- V2SiO4 [Fd-3m]: r2SCAN+U vibrational free energy (50 K) 84 meV/atom, vibrational free energy (100 K) 83 meV/atom, vibrational free energy (200 K) 78 meV/atom, vibrational free energy (298 K) 67 meV/atom, vibrational free energy (600 K) 0.0 meV/atom, vibrational free energy (1000 K) -141 meV/atom
- hexagonal GaNiNd₃S₇ [P6₃]: r2SCAN meta-GGA vibrational free energy (50 K) 35 meV/atom, vibrational free energy (100 K) 32 meV/atom, vibrational free energy (200 K) 15 meV/atom, vibrational free energy (298 K) -13 meV/atom, vibrational free energy (600 K) -139 meV/atom, vibrational free energy (1000 K) -366 meV/atom
- cryolite-type sodium hexafluoroferrate(III): r2SCAN+U vibrational free energy (50 K) 46 meV/atom, vibrational free energy (100 K) 44 meV/atom, vibrational free energy (200 K) 30 meV/atom, vibrational free energy (298 K) 8 meV/atom, vibrational free energy (600 K) -101 meV/atom, vibrational free energy (1000 K) -304 meV/atom
- tetragonal Al₂Pt₅Y [I4/mmm]: r2SCAN meta-GGA vibrational free energy (50 K) 30 meV/atom, vibrational free energy (100 K) 25 meV/atom, vibrational free energy (200 K) 4 meV/atom, vibrational free energy (298 K) -28 meV/atom, vibrational free energy (600 K) -169 meV/atom, vibrational free energy (1000 K) -415 meV/atom
- hexagonal SnCuDy₃Se₇ [P6₃]: r2SCAN meta-GGA vibrational free energy (50 K) 23 meV/atom, vibrational free energy (100 K) 17 meV/atom, vibrational free energy (200 K) -9 meV/atom, vibrational free energy (298 K) -46 meV/atom, vibrational free energy (600 K) -203 meV/atom, vibrational free energy (1000 K) -471 meV/atom
- monoclinic CoY₂GeO₆ [P2₁/c]: r2SCAN+U vibrational free energy (50 K) 65 meV/atom, vibrational free energy (100 K) 64 meV/atom, vibrational free energy (200 K) 56 meV/atom, vibrational free energy (298 K) 40 meV/atom, vibrational free energy (600 K) -44 meV/atom, vibrational free energy (1000 K) -211 meV/atom
- rhombohedral Ba₃SeF₃ [R-3]: r2SCAN+rVV10 vibrational free energy (50 K) 25 meV/atom, vibrational free energy (100 K) 20 meV/atom, vibrational free energy (200 K) -3 meV/atom, vibrational free energy (298 K) -38 meV/atom, vibrational free energy (600 K) -187 meV/atom, vibrational free energy (1000 K) -444 meV/atom
- orthorhombic FeGeOS [Pca2₁]: r2SCAN meta-GGA vibrational free energy (50 K) 42 meV/atom, vibrational free energy (100 K) 39 meV/atom, vibrational free energy (200 K) 22 meV/atom, vibrational free energy (298 K) -4 meV/atom, vibrational free energy (600 K) -124 meV/atom, vibrational free energy (1000 K) -342 meV/atom
- SrSnS3 [Cmcm]: r2SCAN meta-GGA vibrational free energy (50 K) 33 meV/atom, vibrational free energy (100 K) 30 meV/atom, vibrational free energy (200 K) 12 meV/atom, vibrational free energy (298 K) -16 meV/atom, vibrational free energy (600 K) -146 meV/atom, vibrational free energy (1000 K) -377 meV/atom
- tetragonal Ba₃GeO₅ [P4/ncc]: r2SCAN meta-GGA vibrational free energy (50 K) 48 meV/atom, vibrational free energy (100 K) 44 meV/atom, vibrational free energy (200 K) 28 meV/atom, vibrational free energy (298 K) 2 meV/atom, vibrational free energy (600 K) -117 meV/atom, vibrational free energy (1000 K) -332 meV/atom
- orthorhombic InCoSr₂O₅ [Cmc2₁]: r2SCAN+U vibrational free energy (50 K) 53 meV/atom, vibrational free energy (100 K) 51 meV/atom, vibrational free energy (200 K) 39 meV/atom, vibrational free energy (298 K) 19 meV/atom, vibrational free energy (600 K) -81 meV/atom, vibrational free energy (1000 K) -272 meV/atom
- orthorhombic Nd₃SbO₇ [Cmcm]: r2SCAN meta-GGA vibrational free energy (50 K) 59 meV/atom, vibrational free energy (100 K) 57 meV/atom, vibrational free energy (200 K) 46 meV/atom, vibrational free energy (298 K) 27 meV/atom, vibrational free energy (600 K) -68 meV/atom, vibrational free energy (1000 K) -251 meV/atom